| formula | case | theory | bond length C-F [Å] | bond length C-I [Å] | height above the adsorbate-free surface's top heavy atom [Å] |
|---|---|---|---|---|---|
| adsorbate-free Cu(111) | C atom (bonded to 3 F and I) of intact adsorbed CF3I, coverage 1.14 per nm² | r2SCAN+rVV10 | 1.33 | 2.32 | 3.6 |